Calculated properties

[PET-MAD-S 1.6 (machine-learned potential)] CaCd2ZnS4 in R3m, constrained to the CaCd2ZnSe4 lattice: minimum optical phonon frequency ω_min at the Γ point (imaginary modes negative) = 32.64 cm⁻¹